Calculated properties

Compound & Symmetry & System & Theory & Remark & Result \\
\hline
an adlayer of Cp on Si-terminated HfSi(210) (axes b < c < a) & - & 2.14 nm² cell & rev-vdW-DF2 & not checked against measurements & integral formation energy per adsorbate at 3.3 nm⁻², CH$_{4}$(g)/H$_{2}$(g) references 4.64 eV; integral formation energy per adsorbate at 3.7 nm⁻², CH$_{4}$(g)/H$_{2}$(g) references 4.71 eV \\
amorphous SiO$_{2}$ surface with OH at an areal density of 4.1 nm⁻² & - & surface O atom (bonded to H and Si, and to Hf of the adsorbate; 0.4 Å below the adsorbate-free surface's top heavy atom) beside intact adsorbed HfF4, adsorbed at a surface density of 0.69 × 10¹⁴ per cm² & PBEsol ΔSCF on r²SCAN+rVV10 geometries & its lab check passed, but had no case like this; one small patch, and a learned potential made the glass; the surface is metastable, as it has a lower form & O 1s core-electron binding energy (CEBE) from the adsorbate-free substrate's vacuum level on a scale anchored to one measured line 539.61 eV; O 1s core-level shift with respect to the substrate line 1.45 eV \\
C & Fd$\bar{3}$m & stretched along [110], otherwise unconstrained & r²SCAN & past the first instability in r2SCAN & transverse strain ε_[001] under an applied tensile strain of 20% -1.8 %; transverse strain ε_[001] under an applied tensile strain of 22.5% -1.9 %; transverse strain ε_[001] under an applied tensile strain of 25% -2.1 %; transverse strain ε_[001] under an applied tensile strain of 27.5% -2.3 %; transverse strain ε_[001] under an applied tensile strain of 30% -2.6 % \\
amorphous InGaZnO4 & - & O vacancy (charge +1; the missing O was bonded to 1 In, 1 Ga and 2 Zn; nearest metals Ga at 1.8 Å, Zn at 2.1 Å, Zn at 2.1 Å, In at 2.7 Å and In at 3.2 Å) & r²SCAN & not checked against measurements; a learned potential made the glass; this form is never the stable one in HSE06 & standard deviation of the full EPR spectrum due to In, Ga and H hyperfine splittings 49.7 mT; rms EPR linewidth ΔB$_{rms}$ (whole pattern, In, Ga and H hyperfine structure, top-contributing nucleus left out) 10.2 mT; unpaired-spin participation ratio relative to the cell size (about 170 atoms) 0.054 \\
intermediate of the gas-phase ligand exchange Pt(MeCp)(CH3)3 + AlH(CH3)2 → PtH(MeCp)(CH3)2 + Al(CH3)3 & - & spin multiplicity 1, containing both the breaking and the forming bonds & ωB97M-V//ωB97X-D3(BJ) & not checked against measurements & H − H(separated reactants) at 298 K -23.6 kJ mol⁻¹ \\
dissociative attachment process e + TeO$_{2}$Cl → Cl⁻ + TeO$_{2}$ in the gas phase & - & - & r²SCAN-D4//ωB97X-D3(BJ) & not checked against measurements & 0 K thermochemical threshold energy -2.17 eV \\
bare TiN(100) & - & ethanol adsorbed, 1.16 nm² cell & transition-state theory on optB88-vdW//r²SCAN+rVV10 & not checked against measurements & k$_{B}$ T² d ln k$_{des}$/dT for molecular desorption at 250 °C 0.76 eV; common logarithm of k$_{des}$ in s⁻¹ for the molecularly adsorbed species leaving intact at 150 °C 7.6; common logarithm of k$_{des}$ in s⁻¹ for the molecularly adsorbed species leaving intact at 250 °C 9.4; common logarithm of k$_{des}$ in s⁻¹ for the molecularly adsorbed species leaving intact at 350 °C 10.5; common logarithm of k$_{des}$ in s⁻¹ for the molecularly adsorbed species leaving intact at 450 °C 11.3 \\
amorphous In-Ga-Zn oxide (In:Ga:Zn = 3:1:1) & - & metal with a share of the trapped electrons at an O vacancy (charge 0) & r²SCAN & such values missed their lab check, which had only other elements; a learned potential made the glass; some sites may ionize in a larger cell; some sites include a lasting rearrangement of the glass & average absolute ¹¹⁵In quadrupole coupling constant C_Q over 20 sites occupied by In 228 MHz; ¹¹⁵In nuclear quadrupole coupling constant C_Q (absolute value, minimum over 20 indium sites) 122 MHz; maximum magnitude of the ¹¹⁵In quadrupolar coupling constant C_Q over 20 In sites 443 MHz; variability (1 SD) in the magnitude of the ¹¹⁵In QCC (C_Q) across 20 In-occupied sites 84 MHz; site-averaged magnitude of C_Q for ¹¹⁵In coordinated to 4 O (15 sites) 221 MHz; site-averaged magnitude of C_Q for ¹¹⁵In coordinated to 5 O (3 sites) 166 MHz \\
TaN & P$\bar{6}$m2 & WC-type structure, in hydrostatic tension & PBEsol & - & σ$_{hyd}$ (tensile, mean linear strain 0.8%) 8.25 GPa; σ$_{hyd}$ (tensile, mean linear strain 2%) 18.9 GPa; σ$_{hyd}$ (tensile, mean linear strain 4%) 33.0 GPa; σ$_{hyd}$ (tensile, mean linear strain 6%) 43.2 GPa; σ$_{hyd}$ (tensile, mean linear strain 8%) 50.4 GPa; σ$_{hyd}$ (tensile, mean linear strain 10%) 55.1 GPa \\
amorphous Al2O3 with 7.2 OH per nm² & - & reaction [C5H7O2]* + AlMe2(OiPr) → Me* + [C5H7O2]AlMe(OiPr)* (AlMe2(OiPr) = isopropoxodimethylaluminium) at a full inhibitor layer of acetylacetone (enol) (bound by Hacac + OH* → C5H7O2* + H2O; 3.6 per nm²), less one molecule per cell,, 1.11 nm² cell, gas at 10 Pa & transition-state theory on ωB97M-V//r²SCAN+rVV10 & not checked against measurements; a higher saddle may lie on the way; one patch of a glass that a learned potential made; the product can fall back, so it assumes a further step that takes 1 s; the slab has a lower form; with estimated vibrations & log10 of the net rate per site in s⁻¹ at 150 °C, ignoring competing reactions -7.3; log10 of the net rate per site in s⁻¹ at 250 °C, ignoring competing reactions -8.5; log10 of the net rate per site in s⁻¹ at 350 °C, ignoring competing reactions -9.7 \\
bimolecular gas-phase abstraction step Cl + AlH(CH$_{3}$)$_{2}$ → Al(CH$_{3}$)$_{2}$ + HCl & - & - & PBE0-D3(BJ) on a saddle from the learned potential OrbMol-v2 & not checked against measurements; DFT didn't confirm this saddle & electronic energy of the doublet transition state relative to the separated reactants -109.6 kJ mol⁻¹ \\
hydroxylated monoclinic ZrO2(-111), with 4.5 bridging OH per nm² & - & Cl atom (in Cl2HHfO; bonded to Hf, and to Zr of the surface) of the adsorbed product of the step O-HfCl3* + H2O → O-HfCl2(OH)* + HCl (earlier: HfCl4 binds at O-H and loses Cl as HCl), coverage 0.75 per nm² & PBEsol ΔSCF on r²SCAN+rVV10 geometries & not checked against measurements; the product may have lower forms & ΔBE(Cl 2p3/2) vs. Cl bonded to Hf in HfCl$_{4}$(g) -2.57 eV \\
amorphous In-Ga-Zn oxide (In:Ga:Zn = 2:1:1) & - & O atom (bonded to 2 In, 1 Ga and 1 Zn at 2.04 to 2.11 Å), defect-free, quenched sample 3 & r²SCAN & such values missed their lab check; a learned potential made the glass & oxygen-17 quadrupolar coupling C_Q 3.16 MHz; quadrupolar asymmetry parameter η$_{Q}$ 0.50 \\
clean Si(001)-(2×1) & - & reaction SnH4(g) → SnH3* + H* (dissociative adsorption; SnH3 goes to the Ge atom and H to the Si atom) at neighbouring atoms of two dimers in one row (bare Si and bare Ge), slab model with a 2.36 nm² lateral cell & r²SCAN+rVV10 & - & Sn-Ge internuclear distance across the new bond in the optimized product structure 2.68 Å; H-Si internuclear distance across the new bond in the optimized product structure 1.49 Å \\
H$_{2}$O* → OH* + H* on the Si-terminated tetragonal MoSi$_{2}$(112) surface & - & - & optB88-vdW//rev-vdW-DF2 & not checked against measurements & energy of reaction with all species adsorbed separately -1.52 eV \\
gas-phase reaction TiF$_{4}$ + HCl → TiClF$_{3}$ + HF & - & - & transition-state theory with Eckart tunneling on CCSD(T)//ωB97X-D3(BJ) & the same calculation in ωB97M-V missed its lab check on rates; its basis overbinds saddles with such heavy atoms, so the barrier is probably too low & log10(k$_{∞}$/cm³ molecule⁻¹ s⁻¹) at 100 °C -19.8; log10(k$_{∞}$/cm³ molecule⁻¹ s⁻¹) at 200 °C -18.3; log10(k$_{∞}$/cm³ molecule⁻¹ s⁻¹) at 300 °C -17.3; log10(k$_{∞}$/cm³ molecule⁻¹ s⁻¹) at 400 °C -16.5 \\
a Si dangling bond (backed by two Si and one O) near the interface of SiO2 on Si0.75Ge0.25(001) strained to Si & - & 0.7 Å into the Si0.75Ge0.25 from interface 2, total charge 0, reaction: Si-H + HF → Si-F + H2 & HISS + transition-state theory with a kT/h prefactor & one path at one site in one model; an end point may not be fully relaxed; the products have a lower arrangement; not checked against measurements & base-10 logarithm of the reverse rate constant (s⁻¹) including zero-point energy at 125 °C -7.7; base-10 logarithm of the reverse rate constant (s⁻¹) including zero-point energy at 400 °C 0.9 \\
Si on C's site near the interface of SiO2 on 4H-SiC(11-20) & - & 0.3 Å into the 4H-SiC from interface 2, at a site bonded to 1 O + 3 Si & HISS & one site in one model; shallow levels aren't counted; includes a wider rearrangement of the stack; its depth differs with its charge & stable charge state at the VBM of 4H-SiC 2 e; most stable charge state when E$_{F}$ lies at the CBM of 4H-SiC 0.00 e \\
surface reaction H$_{2}$O* + Cl* ⟶ HCl* + OH* on the Co/Si-terminated CoSi(100) slab & - & - & harmonic transition-state theory on RPBE//rev-vdW-DF2 & only an estimate, as no saddle converged & lg(k$_{f}$/s⁻¹) at 200 °C, site-normalised, unit coverages 6.7; lg(k$_{f}$/s⁻¹) at 300 °C, site-normalised, unit coverages 7.6; lg(k$_{f}$/s⁻¹) at 400 °C, site-normalised, unit coverages 8.2; log10(k$_{rev}$/s⁻¹) at 300 °C, per site at unit coverages 11.4 \\
fragmentation pathway [C$_{2}$F$_{6}$]⁺ → C$_{2}$F$_{5}$ + [F]⁺ (gas phase) & - & parent molecule: hexafluoroethane & ωB97M-V//ωB97X-D3(BJ) & not checked against measurements & ΔE$_{diss}$(0 K) 10.45 eV \\
tetragonal perovskite TiPbO$_{3}$ & - & In atom occupying a Pb lattice site & DD-RSH-CAM & a further charge may be stable; this method missed its lab check & maximum stable charge state, q$_{max}$ 1 e; lowest stable charge state q -1 e \\
O vacancy near the interface of SiO$_{2}$ on Si$_{0.5}$Ge$_{0.5}$(001) strained to Si & - & 4.5 Å deep in the a-SiO$_{2}$ layer measured from interface 2, bonded to 2 Si & TASK & one site in one model; one charge is only metastable; not converged with the cell's size; the same calculation in HSE06 missed its lab check & energy of the +2/+1 transition level relative to the valence-band edge of Si$_{0.5}$Ge$_{0.5}$ -0.99 eV; energy of the +2/0 transition level relative to the valence-band edge of Si$_{0.5}$Ge$_{0.5}$ -2.08 eV \\
the aqueous oxidation of the Ge-H bond of Ge(SiH3)F2-H (a cluster model of SiGe) by HO2⁻ & - & 3 further explicit waters, etchant at 1 mol/L, multistep oxidation & B3LYP-D4/C-PCM & this method missed its lab check; ωB97M-V's barriers for Ge and SiGe are far above those from measured etch rates & increase in Gibbs energy at 25 °C across the pair of points setting the barrier in ωB97M-V 102.7 kJ mol⁻¹ \\
pseudomorphic W on Pd(110) & - & - & r²SCAN+rVV10 & this method missed its lab check on wetting; the slab's magnetism may be an artefact & per-atom energy of added monolayer 2 with the unstrained bulk metal as zero 0.22 eV; first-monolayer subsurface energy relative to the surface overlayer, per atom (negative if burial is favoured) -1.19 eV \\